famatinite-type In3GaAs4 (space group I-42m) by DFT-r2SCAN -> net magnetic moment μ 0.00 μB per atom
PbPr6O4(PO4)4 (space group P-1) by DFT-HSE06 (remark: 4f moments left out) -> net magnetic moment μ 0.00 μB per atom
NaSi2N3 (space group Imm2) by r²SCAN+rVV10 -> net magnetic moment μ 0.00 μB per atom
Sc7IrMo8O32 (space group C2/m) by DFT-HSE06 -> net magnetic moment μ 0.00 μB per atom
PrZnAsO (space group P4/nmm) by DFT-r2SCAN (remark: 4f moments left out) -> net magnetic moment μ 0.00 μB per atom
Al2WO6 (space group Pbcn) by DFT-r2SCAN -> net magnetic moment μ 0.00 μB per atom
ZrNbO4 (space group C2/m) by DFT-r2SCAN -> net magnetic moment μ 0.00 μB per atom
Cs-I by r²SCAN+rVV10 -> net magnetic moment μ 0.00 μB per atom
LiLa2CoO6 (space group P21/c) by DFT-r2SCAN (remark: the magnetic order is undecided) -> net magnetic moment μ 0.20 μB per atom
InMo3O6 (space group P-62m) by DFT-r2SCAN -> net magnetic moment μ 0.00 μB per atom
NaGeO(OH)3 (space group R-3) by r²SCAN+rVV10 -> net magnetic moment μ 0.00 μB per atom
Ba7Ca16HgBr48 (space group P3) by r²SCAN0 -> net magnetic moment μ 0.00 μB per atom